DFT results

AuCCrLu2 (P4/mmm), under an applied pressure of 4 GPa by DFT (PBEsol) → theoretical VBM–CBM gap 0.00 eV